First-principles data

Cs2Sn2O3 [Pmmn] by r2SCAN+rVV10 => average electron effective mass 0.45 mₑ
HgAs2O6 [P-31m] by r2SCAN => average electron effective mass 0.24 mₑ
NiCr2Se2S2 [C2/m] by r2SCAN+rVV10 => average electron effective mass 2.08 mₑ
LiScAs2O7 [C2] by r2SCAN => average electron effective mass 0.61 mₑ
YAgTe2 [P-421m] by r2SCAN => average electron effective mass 0.56 mₑ
spinel ZnGa2O4 [Fd-3m] by r2SCAN => average electron effective mass 0.27 mₑ
defect chalcopyrite ZnAl2Se4 by r2SCAN => average electron effective mass 0.23 mₑ
In2ZrS4Cl2 [P-3m1] by r2SCAN => average electron effective mass 0.87 mₑ
CdI2-type SiS2 [P-3m1] by r2SCAN+rVV10 => average electron effective mass 0.39 mₑ
Li4MgP2 [Pmm2] by r2SCAN => average electron effective mass 0.45 mₑ
SrMn2Bi2 [P-3m1] by r2SCAN => average electron effective mass 0.81 mₑ
KAu2Bi [P4/nmm] by r2SCAN+rVV10 => average electron effective mass 0.16 mₑ
LiPbAs [P63mc] by r2SCAN => average electron effective mass 0.33 mₑ
CuSbS2 [Pnma] by r2SCAN => average electron effective mass 0.60 mₑ
Pb2GeS4 [C2/c] by r2SCAN+rVV10 => average electron effective mass 0.99 mₑ
Cd3SnSe5 [C222] by r2SCAN+rVV10 => average electron effective mass 0.17 mₑ
Ba3In2WO9 [P-3m1] by r2SCAN => average electron effective mass 2.32 mₑ
ordered GeTe0.75S0.25 [R3m] by r2SCAN => average electron effective mass 0.38 mₑ
BaCu2O2 [Fmmm] by r2SCAN => average electron effective mass 0.33 mₑ
MnBr2 [P-3m1] by r2SCAN+U => average electron effective mass 1.66 mₑ
ZrNBr [R-3m] by r2SCAN+D4 => average electron effective mass 0.81 mₑ
LiBiOS [P4/nmm] by r2SCAN+rVV10 => average electron effective mass 0.20 mₑ
BiCuSe2 [R-3m] by r2SCAN => average electron effective mass 0.23 mₑ
CdGeO3 [C2/c] by r2SCAN => average electron effective mass 0.29 mₑ
CuCdSi3As5 [P1] by r2SCAN => average electron effective mass 0.19 mₑ
CrSI [Pmmn] by r2SCAN+rVV10 => average electron effective mass 0.78 mₑ
TlCrS2 [R3m] by r2SCAN+rVV10 => average electron effective mass 0.49 mₑ
GeBr·H2O [Cm] by r2SCAN+rVV10 => average electron effective mass 0.05 mₑ
Tl2TeO3 [P3] by r2SCAN => average electron effective mass 0.73 mₑ
ThMg2Ge2 [P-3m1] by r2SCAN+rVV10 => average electron effective mass 0.24 mₑ
GaS [C2/m] by r2SCAN+rVV10 => average electron effective mass 0.37 mₑ
NaFeAs [P4/nmm] by r2SCAN => average electron effective mass 2.12 mₑ